transition state for Si diffusion into Al-terminated Al3Ti(110), 1.4 Si atoms per nm², between the lowest-energy surface and subsurface (depth ≤ 2.15 Å) sites; rev-vdW-DF2 (remark: the saddle leads to a state with a displaced host atom); lower of the two Si vibrational frequencies perpendicular to the path (host atoms fixed) 309 cm^-1; Si local vibrational mode (LVM) frequency, higher of two normal to the migration path, host frozen 345 cm^-1